When the reaction HCOOH* → HCOO* + H* on Ru(0001) precovered with 11.8 F per nm² (1.02 nm² cell) is calculated with RPBE//rev-vdW-DF2, the E<sub>a</sub> from the adsorbed reactant is 2.11 eV, the E<sub>TS</sub> − E(separately adsorbed products) is 0.60 eV, the apparent activation energy relative to the gas-phase reactant is 1.62 eV and the change in transition-state energy from the clean surface, with both energies relative to the gas is 1.42 eV. When the reaction Ir(C2H4)2(acac)* → Ir(C2H4)2* + acac* on Ir(111) precovered with 11.2 Al per nm² (1.61 nm² cell, acac: acetylacetonate) is calculated with rev-vdW-DF2 (remark: this method missed its lab check on clean surfaces' barriers; the surface itself rearranges; an adsorbed state may be short-lived; the search may have missed a lower arrangement of the layer; DFT didn't follow the whole path), the E<sub>a</sub> from the adsorbed reactant is 0.33 eV.